First-principles data

[rev-vdW-DF2] hydroxylated monoclinic HfO2(-111), with 2.3 terminal OH and 2.3 bridging OH per nm², band of the twist of CH2 bonded to C and Ga (mixed with the rock of CH3 bonded to C; the lower in wavenumber of 2 such; one mode per cell) at the reacting site after the step O-H* + GaEt3 → O-GaEt2* + C2H6, 1.3 nm² cell (remark: not checked against measurements; the product may have lower forms): infrared intensity (per cell, field normal to the surface) = 0.4 km/mol
[r2SCAN with HSE06 band edges] Al3InP4 in P-43m, substitutional Ce impurity at the In site, an ordered alloy (remark: not checked against measurements): highest stable charge = 1 e, lowest stable charge = 0.00 e